Computed values

the reaction Pt(CH3)2(cod)(g) + 45/2 O3(g) → Pt(s) + 10 CO2(g) + 13/2 H2(g) + 45/2 O2(g) + 5/2 H2O(g), cod: 1,5-cyclooctadiene by r2SCAN+rVV10//rev-vdW-DF2 (remark: this method missed its lab check, putting depositions too far uphill) => ΔE_rxn (electronic) -84.29 eV, reaction free energy at 200 °C with each gas at 1 bar -96.94 eV, reaction free energy at 300 °C with each gas at 1 bar -99.42 eV, reaction free energy at 400 °C with each gas at 1 bar -101.86 eV
hydrogen interstitial in a-SnO2, model 5 (156 atoms/cell), Fermi level at EC, reservoir ½H2 by HISS (remark: a learned potential made the glass; not checked against measurements) => defect formation energy at the lowest-energy site, q = +1 -1.40 eV, lowest formation energy over sites at charge -1, considering only hydride configurations at -1 0.62 eV
monoclinic hafnium(IV) oxide (space group P21/c, No. 14), Al_Hf-Al_Hf associate, M_tot = 1 μ_B at q = -1, M_tot = 0 μ_B at q = -2, metastable state at q = -2 by DD-r2SCAN (remark: one charge is never the lowest (negative U); such values missed their lab check) => relaxation energy in charge state -1, from the equilibrium geometry of charge state -2 1.29 eV, relaxation energy in charge state -2, from the equilibrium geometry of charge state -1 2.05 eV
(110) surface of silicon with one H atop every top-layer Si atom, etch step OH(g) → OH (on the site's own Si and its neighbour Si), with the surface's Si-Si parted (the first reaction of OH• near the Si-Si back bond of (*Si)(*SiH)2Si(OH)), cell area 1.25 nm² by rev-vdW-DF2//r2SCAN+rVV10 (remark: not checked against measurements) => reaction energy from the separated reactants to the product -2.19 eV